When CsGaSiO4 (P63) is calculated with self-consistent phonons (a learned potential corrected by r2SCAN, on DFT's structure as the potential relaxed it when warm), the anharmonicity σ at 300 K by SCPH in a potential corrected to r2SCAN is 0.22.